Calculated properties

Q: What does PET-OMAD-S (machine-learned potential) give for orthorhombic Ta3W13 in Amm2 (at a pressure of 5 GPa)?
A: The volume per atom is 16 A^3/atom.

Task: estimate the DFT (PBEsol) result for tetragonal URhGa5 in P4/mmm.
Answer: electronic DOS in a window of about ±0.2 eV centered on the Fermi energy 0.627 states/eV per atom

Q: What does r2SCAN meta-GGA give for Cd3HgSeTe3 in P3m1?
A: The single-crystal elastic constant C13 is 28.76 GPa, the single-crystal elastic constant C33 is 72.80 GPa, the single-crystal elastic constant C44 is 11.69 GPa, the ν (Hill average) is 0.353, the longitudinal sound speed in the polycrystalline material is 3.146 km/s and the transverse acoustic velocity vT in polycrystalline form is 1.501 km/s.

Q: What does r2SCAN meta-GGA give for Li9BiSb2 in Immm (remark: doubtful)?
A: The electron effective mass m* is 0.34 m0.